orthorhombic lanthanum dititanate [Cmc21]
functional: r2SCAN
magnetization M: 0.00 Bohr magnetons per atom

YSi2N3 [P21/c]
functional: r2SCAN
magnetization M: 0.00 Bohr magnetons per atom

trigonal Cu2Mo2S5 [P-3]
functional: r²SCAN+rVV10
magnetization M: 0.00 Bohr magnetons per atom

monoclinic vanadium dioxyfluoride [P21/c]
functional: r2SCAN
magnetization M: 0.00 Bohr magnetons per atom

monoclinic CaRuO5 [P21/c]
functional: r2SCAN
remark: the magnetic order is undecided
magnetization M: 0.14 Bohr magnetons per atom

tetragonal Ti3CrC [P4/mmm]
functional: r2SCAN
magnetization M: 0.00 Bohr magnetons per atom

orthorhombic NbP2Se7 [Cccm]
functional: r²SCAN+rVV10
magnetization M: 0.00 Bohr magnetons per atom

InCrO3 [R3c]
functional: r2SCAN
magnetization M: 0.00 Bohr magnetons per atom

Pr2PdGeRu2O12 [P312]
functional: r²SCAN+rVV10
remark: 4f moments left out
magnetization M: 0.00 Bohr magnetons per atom

Sc3RhB2 [Pmmm]
functional: r2SCAN
remark: the magnetic order is undecided
magnetization M: 0.06 Bohr magnetons per atom

cubic Co6GaGe [Fm-3m]
functional: r2SCAN
magnetization M: 1.19 Bohr magnetons per atom

orthorhombic Rb2(NH2)Cl [Pnma]
functional: r²SCAN+rVV10
magnetization M: 0.00 Bohr magnetons per atom